Computed values

Sc2FeSi2 in C2/m, #12, (0 1 0) slab, 5.9 Å thick film | HSE06 | theoretical band gap: 0.00 eV
Sc3Ga in Pm-3m, #221, (3 1 1) slab, 7.8 Å thick film | r2SCAN+SOC | theoretical band gap: 0.00 eV
RbScGeBr6 in P312, #149, (11-20) slab, 14.0 Å thick film | sX-LDA | theoretical band gap: 3.66 eV
MgY2HfO6 in P21/c, #14 | HSE06 | theoretical band gap: 6.50 eV
TiSn2S2SeTe3 in P1 | HSE06+D3(BJ) | theoretical band gap: 0.00 eV
Sc2CuGa2 in P4/mbm, #127, (1 0 0) slab, 9.7 Å thick film | PBEsol | theoretical band gap: 0.00 eV
ordered In0.5Ga0.5As0.5Sb0.5 in P2221, #17 | HSE06 | theoretical band gap: 0.17 eV
HfPtSi in P21/m, #11 | r2SCAN | theoretical band gap: 0.00 eV
BiAsS3 in Pnma, #62, (0 0 1) slab, 6.5 Å thick film | HISS | theoretical band gap: 1.98 eV
PtSn2Nb2S10 in Cm, #8, sheet, 2 layers thick | HSE06+D3(BJ) | theoretical band gap: 0.37 eV
Ti4CrGe3 in I4/mcm, #140, (1 0 1) slab, 4.4 Å thick film | HSE06 | theoretical band gap: 0.00 eV
Sc3Ag2Ga4 in C2/m, #12, (1 1 0) slab, 11.8 Å thick film | HISS | theoretical band gap: 0.00 eV
CrRu3 in P63/mmc, #194, (10-10) slab, 11.5 Å thick film | PBEsol | theoretical band gap: 0.00 eV
Ca2MgO3 in P-3m1, #164, (11-20) slab, 4.9 Å thick film | TASK (remark: doubtful) | theoretical band gap: 3.12 eV
V6CrOs5 in Immm, #71 | HSE06 | theoretical band gap: 0.00 eV
Au3Bi5Sb in P31m, #157, (10-10) slab, 11.7 Å thick film | HSE06 | theoretical band gap: 0.00 eV
Mo2Al in P-3m1, #164, (10-11) slab, 8.8 Å thick film | r2SCAN | theoretical band gap: 0.00 eV
titanium orthosilicate (TiSiO4) in P-421m, #113, (0 0 1) slab, 17.1 Å thick film | HSE06 | theoretical band gap: 3.33 eV
HgGeSb2 in I-42d, (110) surface, 4.5 Å film | r2SCAN | theoretical band gap: 0.55 eV
MgGaAlS3Se in P1, #1 | r2SCAN | theoretical band gap: 3.28 eV
Cd3S2Te in Imm2, #44, (1 0 0) slab, 8.5 Å thick film | HISS+SOC | theoretical band gap: 2.76 eV
CrMoAs2 in Pmc21, (010) surface, 6.2 Å film | HSE06 | theoretical band gap: 0.00 eV
D024 TiPd3 in P63/mmc, #194 | optB88-vdW | theoretical band gap: 0.00 eV
Co2PtNi2 in I4/mmm | HSE06 | theoretical band gap: 0.00 eV
Co2AlGe2, (0001) film, ≈9-Å-thick layer with the outermost Ge substituted by Si, indices in the ordered crystal's lattice basis | HSE06 | theoretical band gap: 0.00 eV
TaW3N4 in P-6m2, #187, (11-20) slab, 7.2 Å thick film | HSE06 | theoretical band gap: 0.00 eV
CoAlO4 in Cmmm, #65 | HSE06 | theoretical band gap: 0.00 eV
CaCrO3, (001) film, approximately 8 Å thick, with Se on the outermost O sites | HSE06 (remark: doubtful) | theoretical band gap: 0.71 eV
SrIrIn2, (001) film, about 8 Å thick, with Cd for the outermost In | LDA | theoretical band gap: 0.00 eV
HfWO4 in I41md, (100) surface, 10.2 Å film | r2SCAN+rVV10 | theoretical band gap: 0.00 eV
TaIrO4 in C2/m, #12, (1 0 0) slab, 11.9 Å thick film | sX-LDA | theoretical band gap: 2.48 eV
CoCu4Al5 in C2/m, #12, (0 1 0) slab, 6.0 Å thick film | HISS | theoretical band gap: 0.00 eV